Crystal; Symmetry; lab value; Functional; Compression modulus [GPa]
ordered TlIn0.5Ga0.5Te2; C2/c, #15; -; r2SCAN+rVV10; 23
chalcopyrite copper gallium telluride; -; bulk modulus 44 GPa (chalcopyrite); r2SCAN+rVV10; 58
Ti4CAs3; P63/mmc, #194; -; r²SCAN; 146
Ti2Ni; Fd-3m, #227; -; r²SCAN; 151
Pd3SnO8; P2/m, #10; -; r²SCAN; 71
BiIn2GaO5; P-6m2, #187; -; r²SCAN; 157
Sc3Zr2N5; I4/mmm, #139; -; r2SCAN+rVV10; 240
AgTe2; Pa-3, #205; -; r2SCAN+rVV10; 50